Compound & Symmetry & Case & Method & Remark & Formation energy E$_{f}$ of the most favorable swap defect between two different elements [eV] \\
\hline
orthorhombic ScRb$_{3}$As$_{2}$ & Ibam & elements: metals & r2SCAN & - & 3.29 \\
tetragonal NiLu & I4$_{1}$/amd & elements: metals & r2SCAN & another defect is cheaper & 4.43 \\
cubic Ni$_{3}$Hf$_{3}$Sb$_{4}$ & I$\bar{4}$3d & elements: metals & r2SCAN & - & 4.01 \\
rhombohedral In$_{2}$Sc$_{2}$S & R$\bar{3}$m & - & r2SCAN & another defect is cheaper & 1.96 \\
trigonal Mg$_{15}$Te$_{4}$Se$_{11}$ & P$\bar{3}$m1 & elements: metals & r2SCAN & another defect is cheaper & 6.85 \\
tetragonal GaCuCs$_{2}$As$_{2}$ & P4$_{2}$/m & elements: metals & r²SCAN+rVV10 & another defect is cheaper & 1.51 \\
chalcopyrite zinc silicon diarsenide & I$\bar{4}$2d & - & r2SCAN & - & 1.16 \\
orthorhombic TNSe & Cmcm & - & r²SCAN+rVV10 & - & 2.42 \\
monoclinic ZrAgCsS$_{3}$ & P2$_{1}$/m & elements: metals & r²SCAN+rVV10 & - & 1.54 \\
hexagonal Al$_{3}$Ho & P6$_{3}$/mmc & elements: metals & r2SCAN & - & 3.33 \\
orthorhombic Ni$_{9}$Si & Cmmm & elements: metals & r2SCAN & - & 0.16 \\
tetragonal Co$_{2}$CaSi$_{2}$ & I4/mmm & elements: metals & r2SCAN & - & 2.89 \\
CaFe3O(PO4)3 & P21/m & - & r²SCAN+U & - & 2.24 \\
LaRu2Si2 & I4/mmm & elements: metals & r2SCAN & - & 3.93 \\
NiAs-type manganese monotelluride & - & elements: metals & r2SCAN & another defect is cheaper & 6.51 \\
tetragonal ZnAuCoHf & I$\bar{4}$m2 & elements: metals & r2SCAN & - & -0.01 \\
cubic magnesium telluride & Fm$\bar{3}$m & elements: metals & r2SCAN & another defect is cheaper & 7.35 \\
orthorhombic IrSc$_{3}$ & Pnma & elements: metals & r2SCAN & - & 2.69 \\
tetragonal Zn$_{11}$Sr & I4$_{1}$/amd & elements: metals & r2SCAN & - & 3.59 \\
hexagonal Lu$_{5}$Ge$_{3}$ & P6$_{3}$/mcm & elements: metals & r2SCAN & another defect is cheaper & 5.19 \\
orthorhombic TiSc$_{2}$O$_{5}$ & Cmc2$_{1}$ & elements: metals & HSE06 & - & -0.31 \\
trigonal Cu$_{2}$SrGeSe$_{2}$S$_{2}$ & P3$_{1}$21 & elements: metals & r2SCAN & another defect is cheaper & 2.08 \\
GdTaO4 & P2/c & - & r2SCAN & - & 2.87 \\
trigonal HfAg$_{2}$O$_{3}$ & P31m & elements: metals & r2SCAN & - & 3.07 \\